DFT results

BaAu₂P (space group #119) by r2SCAN+rVV10 => mean atoms-in-molecules (AIM) basin volume for Ba 24.8 Å³, mean atoms-in-molecules (AIM) basin volume for Au 27.1 Å³, mean atoms-in-molecules (AIM) basin volume for P 17.9 Å³
ZrTi₃C₂S₂ (space group #156) by r²SCAN => Vzz(Zr) 0.38 ×10²¹ V/m², zirconium electric field gradient (EFG) asymmetry parameter 0.00, magnitude of the Zr quadrupole coupling constant 1.64 MHz, highest ν_NQR(Zr) 0.491 MHz